Simulation summary

We ran r²SCAN on the perfect dislocation of 60° character in ZnTe (zinc telluride) (F-43m) (slip vector 1/2⟨110⟩ on (111), dislocation line ∥ ⟨110⟩, minimum-energy core of those found, 20 Å between the two cores of the dipole) (remark: not checked against measurements) and found that its length of the most compressed Zn-Te bond, Te core is 2.58 Å and its largest Zn–Te bond distance at the Te core is 2.87 Å.